DFT results

formula  symmetry  system  theory  remark  top optical phonon [cm⁻¹]
I-gold(I) bromide  I41/amd, tetragonal  -  PBE+D3(BJ)  without LO-TO splitting  236
In3GaN3As  P3m1  +1% biaxial strain in the (11-20) plane  GFN1-xTB (tight binding)  without LO-TO splitting  443
In2GaScAs4  P3m1  -  MACE-MPA-0+D3(BJ) (machine-learned potential)  without LO-TO splitting  251
orthorhombic lanthanum dititanate  Cmc21, orthorhombic  -  SevenNet-l3i5+D3(BJ) (machine-learned potential)  without LO-TO splitting  784